First-principles data

| formula | case | theory | remark | energy difference between substitutional Ar and the most stable state of Ar there [eV] | energy of substitutional Ar paired with an Rh-site vacancy, relative to the lowest-energy Ar state there [eV] |
|---|---|---|---|---|---|
| argon diffusion along the coincidence-site-lattice interface between rhodium (111) and titanium-terminated TiN(111) | matched at 16:13 surface cells, rotated by 13.9°, TiN strained by -0.4% and -0.4% | DFT-r2SCAN | this method missed its lab check; an idealized interface | 0.00 | 0.23 |